Task: estimate the PBE result for cubic Be<sub>4</sub>CuMn in F-43m, cubic.
Answer: average volume per atom 9.3 Å³/atom

Task: estimate the r2SCAN result for cubic PtLaSb in F-43m, cubic.
Answer: theoretical density 9.46 g/cc, energy relative to competing phases 43 meV atom⁻¹ and cohesive energy of the solid 5.35 eV atom⁻¹

Q: What does r2SCAN+rVV10 give for rhombohedral TiP<sub>2</sub>S<sub>6</sub> in R3, rhombohedral?
A: The formation enthalpy is -0.68 eV atom⁻¹.

Task: estimate the PBEsol result for rhombohedral Ba<sub>2</sub>LiNaF<sub>6</sub> in R-3, rhombohedral.
Answer: average volume per atom 13.9 Å³/atom

Q: What does r2SCAN give for YNi3Be in Pm-3m?
A: The maximum local magnetic moment is 0.15 Bohr magnetons, the saturation magnetisation μ_0M_s is 0.08 T and the absolute DOS spin polarization at E<sub>F</sub> is 19 %.

Task: estimate the r2SCAN result for orthorhombic CrRb<sub>2</sub>Se<sub>2</sub> in Ibam, orthorhombic.
Answer: maximum local magnetic moment 3.36 Bohr magnetons, saturation magnetisation μ_0M_s 0.00 T and lowest energy among non-FM spin configurations, referenced to FM -41 meV per magnetic atom

Q: What does r2SCAN give for orthorhombic IrSc<sub>2</sub>Y in Pnma, orthorhombic?
A: The maximum local magnetic moment is 0.05 Bohr magnetons, the saturation magnetisation μ_0M_s is 0.03 T and the absolute DOS spin polarization at E<sub>F</sub> is 11 %.

Q: What does r2SCAN+U+rVV10 give for rhombohedral CoLiCl<sub>3</sub> in R3c, rhombohedral?
A: The maximum altermagnetic splitting ΔE<sub>max</sub> is 0.16 eV and the E(lowest non-altermagnetic order) − E(lowest altermagnetic order) is 8.4 meV per magnetic atom.

When SnSe2 (P-3m1) is measured, the formation enthalpy is -124.7 kJ/mol (298 K).
Q: What does PBE give for orthorhombic SnSe<sub>2</sub> in Pnnm, orthorhombic?
A: The formation enthalpy is -0.17 eV atom⁻¹.

Task: estimate the r2SCAN+rVV10 fit to orders result for hexagonal VCsCl<sub>3</sub> in P6<sub>3</sub>/mmc, hexagonal (transition: Néel).
Answer: paramagnetic Curie temperature θ<sub>p</sub> by total-energy mapping of magnetic orders -778 K, magnon bandwidth from energy mapping 113 meV and magnon speed from a fit to the energies of magnetic configurations 50.4 km/s

Q: What does r2SCAN give for La2Cu11Zn6 in R-3m?
A: The formation enthalpy is -0.17 eV atom⁻¹.

Q: What does spin-polarised G₀W₀@HSE06 (with PBE+U's spin-orbit coupling added) give for silver manganese fluoride (AgMnF3) in Pm-3m (start: HSE06)?
A: The HSE06+G0W0 band gap with spin-orbit coupling is 3.45 eV and the energy separation between spin-up and spin-down conduction band minima from one-shot GW on HSE06 with spin-orbit interaction is 0.00 eV.

Task: estimate the r2SCAN+U result for cubic CuCeCs<sub>2</sub>F<sub>6</sub> in Fm-3m, cubic.
Answer: formation enthalpy -3.13 eV atom⁻¹

Q: What does r2SCAN give for hexagonal TlMgBa in P6<sub>3</sub>/mmc, hexagonal?
A: The theoretical density is 5.89 g/cc, the energy relative to competing phases is 14 meV atom⁻¹, the cohesive energy of the solid is 2.29 eV atom⁻¹ and the D(E<sub>F</sub>) is 0.22 per eV per atom.

Task: estimate the a learned potential, which relaxed it where DFT didn't result for monoclinic Re<sub>2</sub>Sr<sub>5</sub>O<sub>12</sub> in C2, monoclinic.
Answer: volume after relaxation with a machine-learning potential only 15.71 Å³/atom, ΔE<sub>f</sub> (MLIP-only relaxation) -2.550 eV atom⁻¹ and ML-predicted energy above hull at the ML-relaxed geometry 40 meV atom⁻¹

Q: What does r2SCAN+rVV10 give for Mn4PdTe4 in I-42m?
A: The net magnetic moment μ is 0.00 μB/atom.